DFT results

| Crystal | Space group | Method | Result |
|---|---|---|---|
| Cs5AuBr4 | I4/mmm | r2SCAN+rVV10 shifted to the HSE06 gap | threshold energy for direct absorption of 1 per micrometer 3.23 eV; calculated offset of the absorption onset above the band gap 0.00 eV; threshold energy for direct absorption of 10 per micrometer 4.21 eV; optical absorption coefficient for vertical transitions at a wavelength of 589 nm 0.00 per μm; ideal solar cell efficiency for a 0.5 μm thick absorber with direct absorption only 2.6 % |
| Ca2WO5 | C2 | DFT (r2SCAN) | elastic tensor component C11 127 GPa; elastic tensor component C12 59.5 GPa; elastic tensor component C13 59.6 GPa; elastic tensor component C22 99.7 GPa; elastic tensor component C23 71.7 GPa; elastic tensor component C33 189 GPa |
| Rb2LiYF6 | Fm-3m | DFT (r2SCAN) | E above hull 30 meV/atom; cohesive energy Ec 4.85 eV/atom; calculated density 4.08 g/cc |
| MgCu2In2 | P-3m1 | DFT (r2SCAN) | ε2 at 3 eV excluding the intraband (Drude) term 18; ε2 at 5 eV excluding the intraband (Drude) term 4.2 |